Simulation summary

At the r2SCAN+rVV10 level, UGeTe4 (space group Cmc21) shows a formation energy of -0.53 eV per atom.
According to r²SCAN, BaCu2SnS4 (barium copper tin sulfide) (space group P3121) has a formation energy of -0.97 eV per atom.
According to r2SCAN+rVV10, Sc3AsTe3 (space group Pm-3m) has a formation energy of -1.35 eV per atom.
At the r²SCAN level, Rh4SiAs3 (space group Pm) shows a formation energy of -0.62 eV per atom.